DFT results

We ran DFT-PBEsol on Zr_B in boron nitride (F-43m, cubic) (charge state +1) (remark: from a small supercell, whose images affect the defect strongly) and found that its isotropic on-site force constant of Zr is 40.4 eV/Å².
We ran DFT-PBEsol on Zr_B in zinc-blende boron monophosphide (F-43m, cubic) (charge state +1, Zr relaxed off-center) (remark: from a small supercell, whose images affect the defect strongly) and found that its smallest eigenvalue of the on-site force-constant matrix of Zr is 10.7 eV/Å², its on-site force constant of Zr along the intermediate principal axis is 27.9 eV/Å² and its on-site spring constant k_max of zirconium in the direction of greatest stiffness is 27.9 eV/Å².
We ran DFT-r2SCAN on Zr_B in cubic boron monoarsenide (charge state +1, Zr relaxed off-center) and found that its smallest eigenvalue of the on-site force-constant matrix of Zr is 7.6 eV/Å², its on-site force constant of Zr along the intermediate principal axis is 25.9 eV/Å² and its on-site spring constant k_max of zirconium in the direction of greatest stiffness is 25.9 eV/Å².